Computed values

- In<sub>3</sub>ZrHf<sub>2</sub>Mg<sub>6</sub> (C2/m), at p = 8 GPa: r²SCAN+rVV10 near-Fermi-level density of states (DOS, window half-width ≈ 0.4 eV) 0.383 states/eV per atom
- SrNa<sub>2</sub>S<sub>2</sub> (P-3m1): DFT (PBEsol) Debye temperature derived from elastic moduli 336.7 K
- Sc2O3 (C2/m): HSE06 hybrid DFT theoretical minimum vertical band gap 5.763 eV; vs experiment: Sc2O3 (Ia-3): band gap = 6.0 eV (approximate)
- NaICl<sub>2</sub> (P6<sub>3</sub>/mmc): SCAN+rVV10 theoretical minimum vertical band gap 1.685 eV
- RhIr<sub>2</sub>Fe (I-4m2), at p = 4 GPa: rev-vdW-DF2 magnetization M 0.67 μB per atom
- Rh<sub>2</sub>InCu<sub>3</sub>O<sub>6</sub> (C2/m): DFT (PBEsol) (remark: doubtful) static dielectric constant κ 11.8
- Sc3AlGeO8 (Cm): r2SCAN meta-GGA (remark: doubtful: the cell and its end members may not have kept one structure) Al<sub>4</sub>GeO<sub>8</sub>–Sc<sub>4</sub>GeO<sub>8</sub> mixing energy (C2/m endmembers as reference) 61.22 meV/atom
- MoHfWO6 (P312, No. 149): DFT (PBEsol) density 9.110 g/cm^3, mean nearest-neighbour distance 1.983 Å, lattice constant a 5.061 Å, c 4.556 Å
- Ga5PAs3Sb (R3m), +2.25% uniaxial strain along [11-20], other dimensions held: PET-OMat-S (machine-learned potential) (remark: without LO-TO splitting) highest-frequency Γ mode without LO–TO splitting 332 cm-1
- Mg<sub>3</sub>BN<sub>3</sub> (P6<sub>3</sub>/mmc), uniaxial strain ∥ [1-100]: +1.5%: r2SCAN meta-GGA static dielectric constant κ 8.8
- In<sub>3</sub>Cd<sub>3</sub>P<sub>3</sub>Se<sub>2</sub>S (Cm), at p = 1 GPa: DD-r²SCANH theoretical minimum vertical band gap 1.762 eV
- InCu<sub>4</sub>La (F-43m): DFT-LDA (remark: doubtful: it includes the strain energy of another functional's geometry) ΔE<sub>f</sub> -0.20 eV atom⁻¹
- Hg<sub>2</sub>Cd<sub>2</sub>SeS<sub>3</sub> (C2): DFT-LDA V/N 25.3 A^3/atom
- BiBa<sub>2</sub>Rb<sub>2</sub>Sb (P-4m2), in the unit cell of K<sub>2</sub>Ba<sub>2</sub>BiSb: HSE06 hybrid DFT theoretical band gap 1.39 eV
- Bi<sub>2</sub>ScNaO<sub>6</sub> (R3), (0001) biaxial strain, ε = +3%: r2SCAN meta-GGA (remark: without LO-TO splitting) highest-frequency Γ mode without LO–TO splitting 535 cm-1
- InCuAgSc (F-43m), (001) biaxial strain, ε = +1%: r2SCAN meta-GGA density 7.725 g/cm^3, mean nearest-neighbour distance 2.849 Å, minimum distance from Sc to its nearest neighbors 2.849 Å, largest Sc–ligand distance in the first coordination shell 2.849 Å, ε<sub>zz</sub> (z normal to the (001) plane) -1.384 %
- Sn<sub>2</sub>PtAuPd (P3m1): DFT (PBEsol) near-Fermi-level density of states (DOS, window half-width ≈ 0.2 eV) 0.338 states/eV per atom
- Si<sub>3</sub>GeN<sub>4</sub>O<sub>2</sub> (P1): HSE06+BSE E<sub>b</sub>^exc of the direct-exciton ground state 0.556 eV, lowest bright exciton energy 5.459 eV, n(589 nm) with excitonic effects 1.976
- Pt2PdB (Imma): DFT (PBEsol) Debye temperature derived from elastic moduli 248.1 K
- AlCuSe<sub>2</sub> (P4<sub>2</sub>/m): TASK theoretical band gap 3.21 eV; vs experiment: AlCuSe2 (I-42d): band gap = 2.67 eV (direct)
- CuAu-ordered InCuTe<sub>2</sub>: r2SCAN meta-GGA density 5.929 g/cm^3, mean nearest-neighbour distance 2.649 Å, lattice constant a 4.416 Å, c 6.227 Å, ⟨d<sub>NN</sub>⟩ (Te site, 4-fold coordination) 2.707 Å; vs experiment: InCuTe2 (chalcopyrite, I-42d): density = 6.1 g/cm³
- AlNaSe<sub>2</sub> (C2): DFT (PBEsol) theoretical minimum vertical band gap 2.801 eV
- B<sub>3</sub>PAsSb (P3m1), uniaxial strain ∥ [0001]: -1.6%: DFT (PBEsol) V/N 14.1 A^3/atom
- Zn<sub>4</sub>HgS<sub>5</sub> (I-4m2): DFT (PBEsol) orientationally averaged effective hole mass (harmonic average) 0.329 m0, VRH shear modulus G 29.36 GPa, Young's modulus (Voigt–Reuss–Hill average) 77.88 GPa, C<sub>11</sub> 121.5 GPa, C<sub>12</sub> 38.14 GPa
- CaHOF (R3m), +1.6% biaxial strain in the (0001) plane: r2SCAN meta-GGA lattice constant a 3.633 Å, c 14.68 Å, density 2.259 g/cm^3, mean nearest-neighbour distance 1.528 Å, minimum distance from H to its nearest neighbors 0.969 Å, largest H–ligand distance in the first coordination shell 0.969 Å
- MgCd5 (P-62m): HSEsol near-Fermi-level density of states (DOS, window half-width ≈ 0.2 eV) 0.229 states/eV per atom
- NbSiC<sub>2</sub> (P6<sub>3</sub>mc): PBEsol+DMFT theoretical band gap 0.00 eV
- Cu2AlBS4 (I-4), +0.8% biaxial strain in the (001) plane: HSE06 hybrid DFT theoretical minimum vertical band gap 2.978 eV, strain energy per atom 0.762 meV/atom, ⟨σ<sub>∥</sub>⟩ (tension positive) 0.920 GPa
- Pb<sub>3</sub>S<sub>2</sub>BrCl (Cm): PET-OMAD-S (machine-learned potential) V/N 31.3 A^3/atom
- Hf<sub>3</sub>C<sub>2</sub>F (P-3m1): HSE06 hybrid DFT V/N 13.4 A^3/atom
- Al<sub>2</sub>O<sub>3</sub> (Pnma): r2SCAN meta-GGA theoretical minimum vertical band gap 4.468 eV; vs experiment: Al2O3 (α, corundum, R-3c): band gap = 8.75 eV
- CdCN2 (R-3m), +1.5% uniaxial strain along [11-20]: optB86b-vdW strain energy per atom 0.586 meV/atom, uniaxial stress (tension positive) 1.142 GPa